Calculations on the Langmuir–Hinshelwood step N(CH3)2* + H2O* → HN(CH3)2* + OH* on Mo(111) with rev-vdW-DF2 yield a O-H distance in the transition state (breaking bond) of 1.14 Å, a N-H distance in the transition state (forming bond) of 1.41 Å, a magnitude of the transition state's imaginary frequency (rigid slab) of 479 cm-1, a net Bader charge on the adsorbate in the transition state of -0.63 e and a zero-point correction to the forward barrier of -0.07 eV. With HSE06-D3(BJ)//r²SCAN+rVV10, we obtain for a full inhibitor layer of trimethoxy(phenyl)silane (bound by SiPh(OMe)3 + H* → SiC8H11O2* + CH4O) on amorphous HfO2 with 6.7 OH per nm² (1.19 nm² cell, 2.5 molecules per nm²) (remark: r2SCAN+rVV10 missed its lab check on layers' densities and losses; one patch of a glass that a learned potential made; sensitive to the site) a mean reaction energy per molecule of -1.11 eV and a reaction energy of putting back the most weakly held molecule of -0.96 eV.